DFT results

DFT (r2SCAN) run on ordered Cs0.5Rb0.5LiHgTe2 in Cmm2 finished: average distance between Rb and its 16 nearest neighbours = 4.281 angstrom